Calculated properties

TASK predicts that a regular Ge-Ge bond plus H near the nitrided-GeO2-on-Ge(001) interface (1.1 Å into the Ge from interface 2) (remark: one site in one model; a metastable level in HSE06; the passivant doesn't stay bonded at the defect; the defect moves or rebonds away from this site; its depth differs with its charge; the same calculation in HSE06 missed its lab check) has a transition level above valence band of Ge (0/-1) of 0.21 eV.
r²SCAN+rVV10 predicts that the reaction HCl(g) → Cl(surface) + 1/2 H2(g) on initially clean GaN(10-10) after adsorption of 2.0 Cl atoms per nm² (0.99 nm² cell) (remark: not checked against measurements) has a mean reaction energy (from zero up to this coverage) of -0.79 eV.
HSE predicts that Sc replacing Zr complexed with C replacing O in m-zirconium(IV) oxide (charge +1, spin 1, on the O site with 3 Zr at a mean 2.09 Å, about C1 symmetry, nucleus: Zr with 6 O at 2.10 to 2.23 Å and 1 C at 2.37 Å, 2.37 Å from the atom with the most spin) (remark: the isotropic part lacks core polarization) has an axial ⁹¹Zr hyperfine coupling b (A∥ = a + 2b) of -6.02 MHz.
r²SCAN predicts that a C vacancy with added 4 H near the interface of SiO2 on the polar faces of 4H-SiC (3.8 Å into the 4H-SiC from interface 1, the Si face, (0001), of 4H-SiC against SiO2) (remark: one site in one model; not checked against measurements) has a binding energy (positive if bound) relative to 4 free H atoms (charge +2 before and after) of 8.18 eV, a binding energy (positive if bound) relative to 4 free H atoms (charge +1 before and after) of 8.12 eV, a binding energy (positive if bound) relative to 4 free H atoms (charge 0 before and after) of 10.12 eV, a binding energy (positive if bound) relative to 4 free H atoms (Fermi level at the VBM of 4H-SiC) of 8.18 eV, a binding energy (positive if bound) relative to 4 free H atoms (Fermi level at mid-gap of 4H-SiC) of 10.11 eV and a binding energy (positive if bound) relative to 4 free H atoms (Fermi level at the CBM of 4H-SiC) of 9.21 eV.
r²SCAN with HSE06 band edges predicts that Cr at an interstitial site in InAlP2 [#115] (with the pure elements as reservoirs) (remark: a lower state may be missing; not checked against measurements) has a formation energy with Fermi level in mid gap of 1.45 eV and a most stable charge with Fermi level in mid gap of 1 e.
DFT-LDA gives Ca-alloyed RP Sr5Ti4O13 (4 Sr → Ca per 2 f.u.) (lowest arrangement found, stress-free, space group C2221, the ideal Ruddlesden-Popper cell's axes a ≤ b) (remark: not checked against measurements) a lattice constant a of 3.852 Å, a lattice constant b of 3.852 Å, a lattice constant c of 34.357 Å, a volume per formula unit of 254.85 Å³, a mean bond angle at the anions that join octahedra of 169.9 degrees and a largest deviation of a cell angle from 90° of 0.3 degrees.
r²SCAN-D4/SMD//B3LYP-D4 with 12 explicit outer waters gives the displacement of 2 H2O from [Cd(C2H7NO)(H2O)4]²⁺(aq) by C2H7NO(aq) to form [Cd(C2H7NO)2(H2O)2]²⁺(aq) (ligand, in any protonation state: ethanolamine) (remark: the same calculation in ωB97M-V/SMD missed its lab check; the method's mean absolute error on like measurements is 2.9 log units) a log10 of the binding constant at 25 °C of 2.4.
r²SCAN+rVV10 gives (La, W) co-doped anatase TiO2 (2 La_Ti + 1 W_Ti in 16 f.u.) (lowest arrangement found, stress-free, space group P1) (remark: not checked against measurements) a mean bond length of Ti of 1.936 Å, a shortest bond of Ti of 1.757 Å, an effective coordination number of Ti of 5.6, a largest displacement of Ti from its ideal site of 0.44 Å, a mean bond length of W of 1.889 Å and a shortest bond of W of 1.777 Å.
HSE06+D3(BJ) predicts that an N vacancy with added H near the interface of h-BN on monolayer WSe2 (1.9 Å into the h-BN from interface 1) (remark: one site in one model; its depth differs with its charge; this method missed its lab check) has an isotropic B-11 hyperfine coupling of the atom with the most spin (charge state +1) of 138.9 MHz.
r²SCAN gives an In atom (bonded to 5 O; to 6 O without the defect; 2.60 Å from the defect) at an O vacancy holding one H (charge -1; as H on metal; the missing O was bonded to 2 In and 1 Ga; nearest metals Ga at 1.5 Å, In at 2.0 Å, In at 2.6 Å, In at 3.2 Å and Ga at 3.2 Å) in amorphous In-Ga oxide (In:Ga = 2:1) (remark: such values missed their lab check, which had only other elements; a learned potential made the glass; it may ionize in a larger cell; metals trap two of the electrons, and in HSE06 such forms are almost never as stable as charge +1; the sign means little, as η is near 1) a quadrupole coupling C_Q of ¹¹⁵In of -176 MHz and a field-gradient asymmetry η of 0.98.
r²SCAN-D4//ωB97X-D3(BJ) predicts that the SiH2Cl + GeH3Cl abstraction channel of the gas-phase SiH2Cl2 + GeH3 reaction has a reaction enthalpy at 298 K of 49.9 kJ/mol.
LAK + defect scattering theory predicts that N at a vacancy of Pt near Pt on Al's site in PtAl2 [Fm-3m] (remark: not checked against measurements) has a residual resistivity in the dilute limit of 18.1 μΩ cm per at.%.
TASK predicts that interstitial Ga near the interface of amorphous Al2O3 on amorphous InGaZn4O7 (6.7 Å into the amorphous InGaZn4O7 from interface 2, bonded to 5 O at charge +3) (remark: one site in one model; shallow levels aren't counted; includes a wider rearrangement of the stack; the defect moves or rebonds away from this site) has a stable charge across the gap of amorphous InGaZn4O7 of 3 e.
HSE gives Pd replacing Ga in zinc-blende gallium monophosphide [#216] (in its lowest form at each charge) (remark: the spin is unsure; not checked against measurements) a change in formation energy at a hydrostatic volume change of -1.5% (charge 0) of -6 meV, a change in formation energy at a hydrostatic volume change of +1.5% (charge 0) of 5 meV, a change in formation energy at -2% biaxial strain in the (001) plane in the most favourable orientation (charge 0) of -18 meV, a change in formation energy at +2% biaxial strain in the (001) plane in the most favourable orientation (charge 0) of 1 meV, a change in formation energy at -1% strain under uniaxial stress along [110] in the most favourable orientation (charge 0) of -3 meV and a change in formation energy at +1% strain under uniaxial stress along [110] in the most favourable orientation (charge 0) of 1 meV.
ωB97M-V//ωB97X-D3(BJ) predicts that gaseous CoCp(C4H6) (name: (butadiene)(cyclopentadienyl)cobalt) (remark: not checked against measurements; the double hybrid and the other functionals disagree) has a vertical ionization energy of 6.81 eV and an adiabatic ionization energy of 6.40 eV.
r²SCAN with semicore states predicts that a Zn atom (bonded to 4 O at 1.93 to 2.03 Å) in gallium zinc oxide (amorphous, 1 Ga per 1 Zn) (defect-free, quenched sample 6) (remark: such values missed their lab check; a learned potential made the glass) has a quadrupole coupling C_Q of ⁶⁷Zn of 25.9 MHz.
PBE0-D3(BJ)/SMD//B3LYP-D4 predicts that the aqueous cleavage of the Si-O bond of SiF3-OSiH3 (a cluster model of SiO2) by HF (2 further explicit waters, etchant at 1 mol/L, associative path) (remark: this method missed its lab check; the change with temperature is unreliable) has a log10 of the Eyring rate per bond in s⁻¹ (80 °C, 1 mol/L of etchant) of 3.4.
RPBE//rev-vdW-DF2 predicts that the reaction MoCp2* → Mo(Cp)* + (Cp)* on Si-terminated hexagonal MoSi2(10-11) (remark: the surface itself rearranges) has an activation barrier from the adsorbed reactant of 0.69 eV.
r²SCAN on HSE06 geometries gives Y replacing Hf complexed with Ta replacing Hf in m-hafnium(IV) oxide (charge +1, spin 1/2, about C1 symmetry) a net spin on all the Hf atoms of -0.04 electrons, a net spin on all the O atoms of 1.05 electrons, a net spin on all the Ta atoms of 0.00 electrons and a net spin on all the Y atoms of 0.00 electrons.
HSE06 on r²SCAN+rVV10 geometries gives Y,Nb-codoped polar orthorhombic HfO2 (Pca2₁) with 6.25% Y and 6.25% Nb on the cation sites ((001) film at 0% biaxial strain, one quasi-random Hf28Y2Nb2O64 cell, lowest unconstrained path found for polarization reversal in 32 formula units) a computed band gap (at the transition state) of 4.66 eV.
PBEsol ΔSCF on HSE06 geometries predicts that a Hf atom (bonded to 6 O at 1.97 to 2.73 Å; 2.1 Å from the defect's centre; 4.8 Å into the amorphous HfO2 from the other interface) at an O vacancy (charge +1; spin moment 1 μB; 5.5 Å into the amorphous HfO2 from the interface) in a stack of non-crystalline HfO2 layer over a non-crystalline SiO2 underlayer (remark: atoms' shifts narrowly missed their lab check; one small model of the interface; the frozen core made Hf's shifts 21% too large in test molecules) has an initial-state part of the Hf 4f shift (relative to the mean line inside the amorphous HfO2 without the defect) of -0.14 eV and a final-state (screening) part of the Hf 4f shift (relative to the mean line inside the amorphous HfO2 without the defect) of -0.33 eV.
rev-vdW-DF2 gives Al(CH3)3 adsorbed on Mo(321) precovered with 7.2 CH3 per nm² (1.11 nm² cell) (remark: this method missed its lab check on clean surfaces; it may split as it lands; the search may have missed a lower arrangement of the layer) an adsorption energy (negative if bound) of -0.61 eV.
DD-r²SCAN gives a N monovacancy complexed with Ti replacing Si in beta-trisilicon tetranitride (on the N site with 3 Si neighbours at a mean 1.73 Å, net spin 0 μB at charge +1 and 1 μB at charge 0) (remark: such values missed their lab check) a relaxation energy (charge +1, from the geometry of charge 0) of 0.82 eV, a Huang Rhys factor (charge +1, from the geometry of charge 0) of 14, an effective phonon energy (charge +1, along the +1/0 configuration coordinate) of 50 meV, a relaxation energy (charge 0, from the geometry of charge +1) of 0.82 eV, a Huang Rhys factor (charge 0, from the geometry of charge +1) of 14 and an effective phonon energy (charge 0, along the +1/0 configuration coordinate) of 51 meV.
binary-encounter-Bethe (BEB) theory on G0W0 levels//ωB97X-D3(BJ) gives gaseous PbOF2 (name: difluorooxolead) (remark: not checked against measurements; too low, as an outer core shell is left out) a total electron-impact ionization cross section at 100 eV of 7.48 Å², a total electron-impact ionization cross section at 200 eV of 6.50 Å², a total electron-impact ionization cross section at 500 eV of 4.12 Å² and a total electron-impact ionization cross section at 1000 eV of 2.58 Å².